Calculated properties

C$_9$H$_9$ClO$_3$ in P2$_1$; DFT-LDA; m$_e$*: 5.16 m₀
C$_6$H$_8$Cl$_2$N$_2$Ni in P2/c; r²SCAN+rVV10; m$_e$*: 2.18 m₀
PbBiSbTe4 in P21/m; rev-vdW-DF2; m$_e$*: 0.10 m₀
Al$_6$Si$_5$ in R-3c, pressure: 10 GPa; SCAN; m$_e$*: 0.22 m₀
Rb3ReO4 in Imm2; HSEsol; m$_e$*: 1.89 m₀
Ca$_2$BiTaO$_6$ in Amm2; GGA-PBEsol (remark: doubtful); m$_e$*: 0.87 m₀
HfSeI$_2$ in R3m; DFT-LDA (remark: doubtful: it relaxed to a cell whose proportions differ from the given one's by over 8%); m$_e$*: 1.04 m₀
MgTiSi$_2$O$_7$ in C2; r²SCAN (remark: doubtful); m$_e$*: 5.26 m₀
Mg$_2$PN$_3$ in Cmc2$_1$, under biaxial strain of -2.4% in the (100) plane; SCAN; m$_e$*: 0.42 m₀
C$_5$FeO$_5$ in C2/c, under biaxial strain of -2% in the (001) plane; r²SCAN+D3(BJ); m$_e$*: 4.00 m₀
KNa$_2$VO$_4$ in I-42m; r²SCAN (remark: doubtful: the result may have an error that comes from the set-up or the analysis); m$_e$*: 2.44 m₀
Ba$_2$MgSe$_2$F$_2$ in P-4m2; MS0; m$_e$*: 0.40 m₀